First-principles data

[DFT-r2SCAN] Sc-Zr-Al compound Sc3ZrAl2 [P4/mmm]: interband ε2 (0.5 eV) = 43, interband ε2 (0.75 eV) = 34, interband ε2 (1 eV) = 34, interband ε2 (1.25 eV) = 29, interband ε2 (1.5 eV) = 24, interband ε2 (2 eV) = 23
[DFT-r2SCAN] La2Au2Zn [C2/m]: interband ε2 (3 eV) = 6.3, interband ε2 (5 eV) = 7.7
[DFT-r2SCAN] Y-Ir-Ga compound YIr2Ga5 [Immm]: interband ε2 (3 eV) = 15, interband ε2 (5 eV) = 9.9
[DFT-r2SCAN] La-Rh-Pd-Ga compound LaRhPd2Ga4 [R-3m]: interband ε2 (0.5 eV) = 32, interband ε2 (0.75 eV) = 53, interband ε2 (1 eV) = 43, interband ε2 (1.25 eV) = 20, interband ε2 (1.5 eV) = 19, interband ε2 (2 eV) = 14